Simulation summary

Formula, Space group, Case, Theory, Surface energy [J/m²]
CsHgBrI2(010) slab, P21/m, d_slab = 10.1 Å, DFT (r2SCAN), 0.08